DFT results

BeAl2O4 (Fd-3m) by r²SCAN → rigidity modulus 167 GPa, Young's modulus (Y) 402 GPa; vs measured: BeAl2O4 (chrysoberyl): shear modulus 160 GPa (single crystal, 298 K, isotropic aggregate value); BeAl2O4 (Pnma): Young's modulus 446 GPa
1T-Lu₂CCl₂ by r2SCAN+rVV10 → rigidity modulus 29 GPa, Young's modulus (Y) 71 GPa
LiTi₄O₅ (No. 87) by r²SCAN → rigidity modulus 98 GPa, Young's modulus (Y) 255 GPa
Ti2W4Ni3B6 (Immm) by r²SCAN → rigidity modulus 211.1 GPa, Young's modulus (Y) 515 GPa
glaserite-type K₃LuV₂O₈ by r2SCAN+rVV10 → rigidity modulus 32 GPa, Young's modulus (Y) 80 GPa
Dy₃TiBi₅ (No. 57) by r2SCAN+rVV10 → rigidity modulus 24 GPa, Young's modulus (Y) 64 GPa
BaZn(BF₄)F₃ (No. 11) by r2SCAN+rVV10 → rigidity modulus 22 GPa, Young's modulus (Y) 58 GPa
NbO (Pm-3m) by r²SCAN → rigidity modulus 158 GPa, Young's modulus (Y) 394 GPa
EuTaW4B4 (P4/m) by r²SCAN → rigidity modulus 142 GPa, Young's modulus (Y) 356 GPa
CrAsO3 (Pnma) by r2SCAN+rVV10 → rigidity modulus 103 GPa, Young's modulus (Y) 256 GPa
HfRu₇B (No. 51) by r²SCAN → rigidity modulus 90 GPa, Young's modulus (Y) 243 GPa
TiVB₄ (No. 191) by r²SCAN → rigidity modulus 262 GPa, Young's modulus (Y) 598 GPa
Na₂H(OH) (No. 62) by GGA-PBE → rigidity modulus 7.8 GPa, Young's modulus (Y) 20 GPa
Pr₂Fe₂O₃S₂ (No. 139) by r²SCAN → rigidity modulus 49 GPa, Young's modulus (Y) 125 GPa
Eu₂ScTaN₄ (No. 10) by r²SCAN → rigidity modulus 130 GPa, Young's modulus (Y) 314 GPa
Pt₃B₂ (No. 194), nonmagnetic calculation by r²SCAN → rigidity modulus 60 GPa, Young's modulus (Y) 167 GPa
TaBO₄ (No. 141) by GGA-PBE → rigidity modulus 156.2 GPa, Young's modulus (Y) 393 GPa
WIr₃ (No. 221) by r²SCAN → rigidity modulus 224 GPa, Young's modulus (Y) 562 GPa
Li₅ZnGeAs (No. 187), nonmagnetic calculation by r²SCAN → rigidity modulus 38 GPa, Young's modulus (Y) 88 GPa
Sr2Pd3Hg (R-3m) by r²SCAN → rigidity modulus 29 GPa, Young's modulus (Y) 78 GPa
KHg₂InO₄ (No. 2) by r²SCAN → rigidity modulus 20 GPa, Young's modulus (Y) 51 GPa
MnHfS2 (P63/mmc) by r²SCAN → rigidity modulus 67 GPa, Young's modulus (Y) 167 GPa
Hf₂BeP₂ (No. 194) by r²SCAN → rigidity modulus 91.4 GPa, Young's modulus (Y) 229 GPa
ZnIn₄P₄S (No. 160) by r2SCAN+rVV10 → rigidity modulus 33 GPa, Young's modulus (Y) 85 GPa
V₂Be₃Si (No. 166) by r²SCAN → rigidity modulus 183.5 GPa, Young's modulus (Y) 414 GPa
TiP-type ZrAs by r²SCAN → rigidity modulus 71 GPa, Young's modulus (Y) 180 GPa
GdIrGe (No. 62) by r²SCAN → rigidity modulus 59.2 GPa, Young's modulus (Y) 155 GPa
LaAu2Ga2 (P4/nmm), no spin by r²SCAN → rigidity modulus 35 GPa, Young's modulus (Y) 93 GPa
NaPtCd₂ (No. 225) by r²SCAN → rigidity modulus 23 GPa, Young's modulus (Y) 63 GPa
kutnahorite (CaMn(CO₃)₂) by r²SCAN → rigidity modulus 39 GPa, Young's modulus (Y) 102 GPa
FeAsTe (P21/c) by r²SCAN → rigidity modulus 99 GPa, Young's modulus (Y) 232 GPa
Ti2OsIr (P4/mmm) by r²SCAN → rigidity modulus 112 GPa, Young's modulus (Y) 292 GPa